Computed values

crystal, symmetry, functional, D(E) averaged from about 0.4 eV below to about 0.4 eV above E_F [states/eV per atom], spin polarization ratio near the Fermi energy [%], largest single-site spin moment (m_max) [Bohr magnetons]
Co₈NbTa₂Ti, "Pmm2, #25", TM, 1.462, -20.07, 0.613